Simulation summary

According to MVS, tetragonal Co2LiSbSe4 (No. 121) has a density of states within about 0.2 eV of the Fermi level of 0.900 states/eV per atom.

At the r²SCAN+D3(BJ) level, 1T-NbSe2 (P-3m1) shows a density of states within about 0.2 eV of the Fermi level of 0.594 states/eV per atom and a mean Fermi velocity of 4.593 10⁵ m/s.

At the r²SCAN+SOC level, tetragonal Ba4Sn (No. 87) shows a density of states within about 0.2 eV of the Fermi level of 0.899 states/eV per atom.

According to rMS-RPBEl, hexagonal GaSc3 (No. 194) has a density of states within about 0.2 eV of the Fermi level of 1.670 states/eV per atom.

According to MS-B86bl, hexagonal Al3Hf3PtRh2 (No. 189) has a density of states within about 0.2 eV of the Fermi level of 0.471 states/eV per atom.

According to HSE06, tetragonal Au3V (No. 139) (remark: not the ground state) has a density of states within about 0.2 eV of the Fermi level of 0.342 states/eV per atom, a spin polarisation near the Fermi level of 5.79 % and a largest spin moment on one atom of 2.563 μB.

According to LDA, δ′-NTi2 (No. 141) (+1.5% equibiaxial strain in (110)) has a density of states within about 0.2 eV of the Fermi level of 0.423 states/eV per atom.

At the PBEsol level, hexagonal CdMoN2 (No. 186) shows a density of states within about 0.2 eV of the Fermi level of 0.155 states/eV per atom.